Simulation summary

AuNb3 [Pm-3n]; r²SCAN0; μ_spin(Nb) 0.30 μ_B
A15 triniobium aluminide; HSE06 hybrid DFT; μ_spin(Nb) 0.18 μ_B
lacunar spinel GaNb4S8; HSE06+D3; μ_spin(Nb) 0.00 μ_B
half-Heusler niobium iron antimonide; AM05; μ_spin(Nb) 0.00 μ_B; μ_spin(Fe) 0.00 μ_B
cubic Laves phase Co2Nb; vdW-DF-cx; μ_spin(Nb) 0.00 μ_B; μ_spin(Co) 0.00 μ_B